[PBEsol, with HSE06's band energies] Al3AgP2Te2 in P-4m2: acoustic phonons' share of the holes' resistance, to the nearest 5% = 5 %, momentum relaxation time of holes = 15 fs, hole mobility along c, where the crystal is tetragonal, trigonal or hexagonal = 0.0 cm²/(V s), hole mobility from full matrix elements, along the best axis = 61 cm²/(V s), size of the Seebeck coefficient with 10¹⁸ holes per cm³, by that model = 560 μV/K, holes' density-of-states mass on HSE06's bands = 3.16 mₑ
[PBEsol, with HSE06's band energies] Be2ZnTe3 in Cc: acoustic phonons' share of the holes' resistance, to the nearest 5% = 15 %, momentum relaxation time of holes = 63 fs, hole mobility from full matrix elements, along the best axis = 290 cm²/(V s), size of the Seebeck coefficient with 10¹⁸ holes per cm³, by that model = 400 μV/K, holes' density-of-states mass on HSE06's bands = 0.58 mₑ, weighted hole mobility = 120 cm²/(V s)
[PBEsol, with HSE06's band energies] AlZn2CuSe4 in I-42m: acoustic phonons' share of the holes' resistance, to the nearest 5% = 5 %, momentum relaxation time of holes = 35 fs, hole mobility along c, where the crystal is tetragonal, trigonal or hexagonal = 100 cm²/(V s), hole mobility from full matrix elements, along the best axis = 100 cm²/(V s), size of the Seebeck coefficient with 10¹⁸ holes per cm³, by that model = 450 μV/K, holes' density-of-states mass on HSE06's bands = 0.80 mₑ
[PBEsol, with HSE06's band energies] Sn2BeMgP4 in I-4: acoustic phonons' share of the holes' resistance, to the nearest 5% = 10 %, momentum relaxation time of holes = 61 fs, hole mobility along c, where the crystal is tetragonal, trigonal or hexagonal = 160 cm²/(V s), hole mobility from full matrix elements, along the best axis = 200 cm²/(V s), size of the Seebeck coefficient with 10¹⁸ holes per cm³, by that model = 430 μV/K, holes' density-of-states mass on HSE06's bands = 0.67 mₑ
[PBEsol, with HSE06's band energies] ZnMg2P2 in P3m1: acoustic phonons' share of the holes' resistance, to the nearest 5% = 15 %, momentum relaxation time of holes = 19 fs, hole mobility along c, where the crystal is tetragonal, trigonal or hexagonal = 160 cm²/(V s), hole mobility from full matrix elements, along the best axis = 160 cm²/(V s), size of the Seebeck coefficient with 10¹⁸ holes per cm³, by that model = 410 μV/K, holes' density-of-states mass on HSE06's bands = 0.72 mₑ
[PBEsol, with HSE06's band energies] Ag2GaAlO4 in P-3m1: acoustic phonons' share of the holes' resistance, to the nearest 5% = 20 %, momentum relaxation time of holes = 11 fs, hole mobility along c, where the crystal is tetragonal, trigonal or hexagonal = 7 cm²/(V s), hole mobility from full matrix elements, along the best axis = 11 cm²/(V s), size of the Seebeck coefficient with 10¹⁸ holes per cm³, by that model = 730 μV/K, holes' density-of-states mass on HSE06's bands = 11.77 mₑ
[PBEsol, with HSE06's band energies] ilmenite-type cadmium metastannate, carriers: holes: acoustic phonons' share of the holes' resistance, to the nearest 5% = 10 %, holes' density-of-states mass on HSE06's bands = 19.02 mₑ
[PBEsol, with HSE06's band energies] spinel magnesium scandium selenide: acoustic phonons' share of the holes' resistance, to the nearest 5% = 5 %, momentum relaxation time of holes = 18 fs, hole mobility from full matrix elements, along the best axis = 41 cm²/(V s), size of the Seebeck coefficient with 10¹⁸ holes per cm³, by that model = 460 μV/K, holes' density-of-states mass on HSE06's bands = 1.10 mₑ, weighted hole mobility = 47 cm²/(V s)
[PBEsol, with HSE06's band energies] zinc-blende beryllium polonide in F-43m: acoustic phonons' share of the holes' resistance, to the nearest 5% = 30 %, hole mobility from full matrix elements, along the best axis = 820 cm²/(V s), size of the Seebeck coefficient with 10¹⁸ holes per cm³, by that model = 340 μV/K, holes' density-of-states mass on HSE06's bands = 0.46 mₑ, weighted hole mobility, the mobility times the density-of-states mass to the power 3/2 = 260 cm²/(V s)
[PBEsol, with HSE06's band energies] chalcopyrite zinc tin phosphide: acoustic phonons' share of the holes' resistance, to the nearest 5% = 20 %, momentum relaxation time of holes = 75 fs, hole mobility along c, where the crystal is tetragonal, trigonal or hexagonal = 260 cm²/(V s), hole mobility from full matrix elements, along the best axis = 260 cm²/(V s), size of the Seebeck coefficient with 10¹⁸ holes per cm³, by that model = 450 μV/K, holes' density-of-states mass on HSE06's bands = 0.89 mₑ
[PBEsol, with HSE06's band energies] calcium stannate in R-3: acoustic phonons' share of the holes' resistance, to the nearest 5% = 5 %, momentum relaxation time of holes = 5 fs, hole mobility along c, where the crystal is tetragonal, trigonal or hexagonal = 2 cm²/(V s), hole mobility from full matrix elements, along the best axis = 3 cm²/(V s), size of the Seebeck coefficient with 10¹⁸ holes per cm³, by that model = 770 μV/K, holes' density-of-states mass on HSE06's bands = 14.72 mₑ
[PBEsol, with HSE06's band energies] rubidium niobate in P4mm: acoustic phonons' share of the holes' resistance, to the nearest 5% = 10 %, momentum relaxation time of holes = 4 fs, hole mobility along c, where the crystal is tetragonal, trigonal or hexagonal = 0.0 cm²/(V s), hole mobility from full matrix elements, along the best axis = 7 cm²/(V s), size of the Seebeck coefficient with 10¹⁸ holes per cm³, by that model = 590 μV/K, holes' density-of-states mass on HSE06's bands = 3.93 mₑ
[PBEsol, with HSE06's band energies] beta-indium monoselenide: acoustic phonons' share of the holes' resistance, to the nearest 5% = 5 %, momentum relaxation time of holes = 26 fs, hole mobility along c, where the crystal is tetragonal, trigonal or hexagonal = 280 cm²/(V s), hole mobility from full matrix elements, along the best axis = 280 cm²/(V s), size of the Seebeck coefficient with 10¹⁸ holes per cm³, by that model = 400 μV/K, holes' density-of-states mass on HSE06's bands = 0.65 mₑ
[PBEsol, with HSE06's band energies] cubic HfCaF6: acoustic phonons' share of the holes' resistance, to the nearest 5% = 10 %, momentum relaxation time of holes = 2 fs, hole mobility from full matrix elements, along the best axis = 0.0 cm²/(V s), size of the Seebeck coefficient with 10¹⁸ holes per cm³, by that model = 790 μV/K, holes' density-of-states mass on HSE06's bands = 16.34 mₑ, weighted hole mobility, the mobility times the density-of-states mass to the power 3/2 = 31 cm²/(V s)
[PBEsol, with HSE06's band energies] InMg2AgTe4 in I-42m, carriers: holes: acoustic phonons' share of the holes' resistance, to the nearest 5% = 10 %, holes' density-of-states mass on HSE06's bands = 1.02 mₑ
[PBEsol, with HSE06's band energies] defect chalcopyrite cadmium gallium selenide in I-4: acoustic phonons' share of the holes' resistance, to the nearest 5% = 5 %, momentum relaxation time of holes = 23 fs, hole mobility along c, where the crystal is tetragonal, trigonal or hexagonal = 37 cm²/(V s), hole mobility from full matrix elements, along the best axis = 52 cm²/(V s), size of the Seebeck coefficient with 10¹⁸ holes per cm³, by that model = 430 μV/K, holes' density-of-states mass on HSE06's bands = 0.67 mₑ